Simulation summary

At the PBE level, In$_{3}$Ge$_{2}$ (C2/m) (fixed In$_{3}$Sn$_{2}$ cell) shows a computed bandgap of 0.00 eV.
At the MACE-MPA-0 (machine-learned potential) level, CoNi2Cu3 (Pmmm) (-3% uniaxial strain along [010], other dimensions held) shows a strain energy per atom of 7.876 meV/atom and a longitudinal stress in uniaxial tension (+) or compression (−) of -7.586 GPa.
At the LDA level, Fe2AsBr (P-6m2, No. 187) (spin-paired calculation) (remark: doubtful: it includes the strain energy of another functional's geometry) shows a ΔE relative to the FM-initialized calculation of 84.46 meV per Fe atom.
At the PBE+U level, GaNiBaF$_{7}$ (C2/c) shows a V/N of 13.9 A^3/atom.